Simulation summary

Task: estimate the DFT (r2SCAN) result for substitutional tellurium in elemental silicon (site fraction 1/54).
Answer: a-axis lattice constant 5.462 Å, avg. dopant–NN distance (4 neighbors) 2.642 Å and ΔV/V (per-atom volumes) 0.884 %

Task: estimate the DFT (r2SCAN) result for Sc2TiSnN (P4/mmm, No. 123).
Answer: a-axis lattice constant 4.497 Å and lattice parameter c 4.113 Å

Q: What does DFT (PBEsol) give for ordered Cd0.5Zn0.5S (Pm, No. 6)?
A: The a-axis lattice constant is 6.862 Å, the lattice parameter b is 3.939 Å and the lattice parameter c is 13.17 Å.

Q: What does DFT (r2SCAN) give for a boron-for-carbon substitution in Zr3AlC2 MAX phase (site fraction 1/16)?
A: The a-axis lattice constant is 3.342 Å, the lattice parameter c is 19.97 Å, the avg. dopant–NN distance (6 neighbors) is 2.366 Å and the ΔV/V (per-atom volumes) is 0.599 %.